MACE-MPA-0 (machine-learned potential) predicts that a sheet of SnSeTe (+1.2% biaxial strain in its plane) has an energy relative to the unstrained cell of 2.415 meV/atom and a mean in-plane stress, positive in tension of 0.672 N/m.